When one additional F atom incorporated in an amorphous W4N matrix (most stable position in a single cell, tungsten neighbors at 2.11, 2.12 and 2.27 Å) is calculated with r2SCAN (remark: a most stable site has a host atom moved to another place, and a lower one may have been missed; a learned potential made the glass), the F vibrational frequency (frozen host, lowest of three modes) is 215 1/cm, the ν_2 of F (fixed host, ν_1 ≤ ν_2 ≤ ν_3) is 384 1/cm and the fluorine vibrational wavenumber in the fixed host (highest of three modes) is 427 1/cm.